First-principles data

* a 2-atom Fe cluster on α-cristobalite SiO2(101) with 2.4 OSiMe3 and 2.4 OH per nm², lowest flat-lying form: r²SCAN+rVV10 (remark: may include a change of the surface itself; an atom lies within the surface; the flat form isn't level) shortest Fe-Fe distance within the cluster 2.12 Å, shortest distance to a surface O atom 2.22 Å, net Bader charge on the cluster 0.27 e, net Hirshfeld spin moment on the cluster 6.0 μB, adhesion energy against the free cluster frozen in this shape (positive if bound) 1.10 eV
* Fe_5 on TiN(111):F, with F in all sites of the next N layer, most favorable stacked or standing-up configuration: r²SCAN+rVV10 (remark: an idealized termination) shortest Fe-Fe distance within the cluster 2.27 Å, shortest distance to a surface F atom 2.04 Å, net Bader charge on the cluster 0.63 e, net Hirshfeld spin moment on the cluster 16.5 μB, adhesion energy against the free cluster frozen in this shape (positive if bound) 0.78 eV
* a 3-atom Fe cluster on monolayer 1T-PtSe2, lowest flat-lying form: r²SCAN+rVV10 shortest Fe-Fe distance within the cluster 2.32 Å, shortest distance to a surface Se atom 2.40 Å, net Bader charge on the cluster 1.43 e, net Hirshfeld spin moment on the cluster 9.0 μB, adhesion energy against the free cluster frozen in this shape (positive if bound) 3.75 eV